r2SCAN+rVV10 on r2SCAN geometries gives an interstitial Ir atom in porous organosilicate glass (SiCOH) with two methyls per three Si atoms (charge +1, Fermi level at mid-gap, mean over cells' lowest sites) (remark: not checked against measurements; the glass is a bond-switching model) an E_sol (ref. bulk Ir) of 4.46 eV and an insertion energy relative to an isolated Ir atom of -3.12 eV.

optB86b-vdW on r2SCAN geometries predicts that Cd on Sc's site in ScAl (Pm-3m) (rich limits set by the pure elements or spontaneous vacancies, ignoring other compounds) (remark: not checked against measurements) has a dissolution energy of Cd from bulk Cd (Sc-rich) of 1.21 eV and a dissolution energy of Cd from bulk Cd (Al-rich) of 0.26 eV.

rev-vdW-DF2 on r2SCAN+rVV10 geometries gives one Kr atom in amorphous MgSiO3 (at one cell's lowest site, centred 2.33 Å from the nearest atom of the undisturbed glass, closest contact Kr to O 2.74 Å) (remark: not checked against measurements; a learned potential made the glass; bonds of the glass change) an incorporation energy E_inc (free-gas reference, negative means bound) of 1.06 eV.

HSE06 on r2SCAN geometries gives an extra Ni atom in amorphous La2O3 (charge +1, Fermi level at mid-gap, mean over cells' lowest sites) (remark: not checked against measurements; a learned potential made the glass; the glass settled further in some cells) an insertion energy relative to an isolated Ni atom of -3.64 eV.

PBEsol on r2SCAN geometries predicts that the Cr(i) defect in TiC (Fm-3m) (remark: not checked against measurements) has a dissolution energy of Cr, referenced to bulk Cr of 6.74 eV.

PBEsol on r2SCAN geometries gives the Cd(Ni) defect in Ni3Si (Pm-3m) (remark: not checked against measurements) a solution energy of Cd relative to bulk Cd and bulk Ni of 2.05 eV.

PBEsol on rescaled r2SCAN geometries gives the H(i) defect in HfB2 (P6/mmm) (most stable site, H next to 1 B, H taken from H2 gas) (remark: not checked against measurements) a dissolution energy neglecting zero-point vibrations of 1.48 eV and a dissolution energy with r2SCAN zero-point correction of 1.62 eV.

RPBE on rescaled r2SCAN geometries predicts that the V_P–N complex in MoP (P-6m2) (N next to 6 Mo, including the vacancy's formation, N taken from NH3 with release of H2, removed P referred to the pure element) (remark: not checked against measurements) has a dissolution energy neglecting zero-point vibrations of 3.23 eV and a dissolution energy with r2SCAN zero-point correction of 2.79 eV.

r2SCAN+rVV10 on r2SCAN geometries gives an Mn atom dissolved interstitially in amorphous Si2N2O (charge +1, Fermi level at mid-gap, mean over cells' lowest sites) (remark: not checked against measurements; a learned potential made the glass; the guest binds to a flaw of the glass in some cells) an E_sol (ref. bulk Mn) of 0.91 eV and an insertion energy relative to an isolated Mn atom of -2.54 eV.

DD-PBE0 on r2SCAN geometries predicts that an Rh atom dissolved interstitially in amorphous AlN (charge 0, mean over cells' lowest sites) (remark: not checked against measurements; a learned potential made the glass) has an insertion energy relative to an isolated Rh atom of -3.17 eV.

PBEsol on r2SCAN geometries gives an Ag atom dissolved interstitially in amorphous AlN (charge 0, mean over cells' lowest sites) (remark: not checked against measurements; a learned potential made the glass; the glass settled further in some cells; charge or spin leaves the guest in some cells) an E_sol (ref. bulk Ag) of 2.09 eV and an insertion energy relative to an isolated Ag atom of -1.00 eV.

RPBE on rescaled r2SCAN geometries predicts that the H(i) defect in NiSi2 (Fm-3m) (most stable site, H taken from H2 gas) (remark: not checked against measurements) has a dissolution energy neglecting zero-point vibrations of 1.66 eV and a dissolution energy with r2SCAN zero-point correction of 1.67 eV.

r2SCAN predicts that Mn on Nb's site in NbC (Fm-3m) (remark: not checked against measurements) has a solution energy of Mn relative to bulk Mn and bulk Nb of 2.13 eV.

r2SCAN on r2SCAN+rVV10 geometries gives one Cl2 molecule in amorphous GeSe2 (at one cell's lowest site, centred 3.47 Å from the nearest atom of the undisturbed glass, closest contact Cl to Se 2.85 Å) (remark: not checked against measurements; a learned potential made the glass; for the intact gas, which may also react with the glass) an incorporation energy E_inc (free-gas reference, negative means bound) of -0.20 eV.

r2SCAN predicts that the K(W) defect in W2C (P-31m) (remark: not checked against measurements) has a solution energy of K relative to bulk K and bulk W of 5.27 eV.

r2SCAN gives an La atom dissolved interstitially in amorphous Y2Si2O7 (charge +1, Fermi level at mid-gap, mean over cells' lowest sites) (remark: not checked against measurements; a learned potential made the glass) an E_sol (ref. bulk La) of -2.54 eV and an insertion energy relative to an isolated La atom of -6.46 eV.

r2SCAN+rVV10 on rescaled r2SCAN geometries gives the V_Nb–Cl complex in Nb2N (P-31m) (Cl next to 5 Nb and 4 N, including the vacancy's formation, Cl taken from HCl with release of H2, removed Nb referred to the pure element) (remark: not checked against measurements) a dissolution energy neglecting zero-point vibrations of 3.68 eV and a dissolution energy with r2SCAN zero-point correction of 3.67 eV.

PBEsol on rescaled r2SCAN geometries gives the V_Ti–S complex in AlTiN2 (I41/amd) (S next to 2 N, one Al atom moved from its own site to a site of Ti, including the vacancy's formation, S taken from H2S with release of H2, removed Ti referred to the pure element) (remark: not checked against measurements) a dissolution energy neglecting zero-point vibrations of 7.38 eV and a dissolution energy with r2SCAN zero-point correction of 7.33 eV.

PBEsol on r2SCAN geometries predicts that Be on Ta's site in TaC (Fm-3m) (remark: not checked against measurements) has a solution energy of Be relative to bulk Be and bulk Ta of 3.05 eV.

PBEsol on r2SCAN geometries predicts that the Pd(Ti) defect in TiRu (Pm-3m) (remark: not checked against measurements; may not be converged with the cell's size) has a solution energy of Pd relative to bulk Pd and bulk Ti of 2.12 eV.

PBEsol on r2SCAN geometries gives the Sn(C) defect in Mo2C (Pbcn) (rich limits set by the pure elements or spontaneous vacancies, ignoring other compounds) (remark: not checked against measurements) a dissolution energy of Sn from bulk Sn (Mo-rich) of 6.91 eV and a dissolution energy of Sn from bulk Sn (C-rich) of 7.52 eV.

r2SCAN predicts that an Na atom dissolved interstitially in amorphous ZrB2 (relaxed from the largest voids, mean over sites) (remark: not checked against measurements; a learned potential made the glass) has an E_sol (ref. bulk Na) of 2.07 eV.

r2SCAN+rVV10 predicts that one Ne atom in amorphous Al3O3N (at one cell's lowest site, centred 2.24 Å from the nearest atom of the undisturbed glass, closest contact Ne to O 2.38 Å) (remark: not checked against measurements; a learned potential made the glass) has an incorporation energy E_inc (free-gas reference, negative means bound) of 0.82 eV and a zero-point energy (ZPE) contribution to the energy of solution of 0.04 eV.

r2SCAN predicts that the F(i) defect in HfC (Fm-3m) (most stable site, F takes a site of C and pushes that atom out, F next to 6 Hf and 1 C, host C displaced off the lattice sites, F taken from HF with release of H2) (remark: not checked against measurements) has a dissolution energy neglecting zero-point vibrations of 2.97 eV and a ZPE-corrected solution energy of 2.91 eV.